Q: What does HSE give for an Al–Si defect pair (Al(Y)–Si(Y)) in bixbyite yttrium sesquioxide (charge 0, spin 1/2, on the Y site with 6 O at a mean 2.28 Å and the Y site with 6 O at a mean 2.28 Å, about C1 symmetry, nucleus: O with 4 Y at 2.22 to 2.30 Å, 4.18 Å from the atom with the most spin) (remark: this charge is never the stable one; the sign means little, as η is near 1)?
A: The quadrupole coupling eQVzz/h of ¹⁷O is -0.76 MHz and the field-gradient asymmetry η is 0.97.

Task: estimate the ωB97M-V//r2SCAN+rVV10 result for the etch reaction YF3(s) + 3 H(Me2amd)(g) → Y(Me2amd)3(g) + 3 HF(g) (Me2amd = N,N'-dimethylacetamidinate) of bulk crystalline YF3 (space group Pnma) (remark: only r2SCAN+rVV10 has a lab check's verdict).
Answer: overall reaction energy per atom removed 5.78 eV

Task: estimate the r2SCAN ΔSCF result for a Ga atom (with a share of the trapped electrons; neighbours O at 1.89, 1.90 and 1.99 Å; nearest metal Zn at 2.43 Å; 3.12 Å from the defect) at interstitial H (charge -1; as a hydroxyl; nearest metals Ga at 2.4 Å, Zn at 2.7 Å, Ga at 2.8 Å, Ga at 3.0 Å and Ga at 3.0 Å) in amorphous gallium zinc oxide with an atomic Ga:Zn ratio of 2:1 (remark: not checked against measurements; a learned potential made the glass; metals trap two of the electrons; without the cell's charged background, about 0.2 eV higher per unit of positive charge).
Answer: core-level Ga 2p binding-energy shift (relative to its element's mean in the defect-free film) -0.69 eV

Q: What does RPBE give for Ru substituting for Al at the coincidence interface of Al3Sc(111) with N-terminated TiN(111) (one solute atom per 0.87 nm², with TiN strained -3.4% and -3.4% to fit a 1:4 surface-cell match at 0° rotation) (remark: not checked against measurements; an idealized interface, with no sites tried inside the TiN)?
A: The segregation energy from a substitutional site in bulk Al3Sc (negative if bound) (most stable site) is -0.08 eV.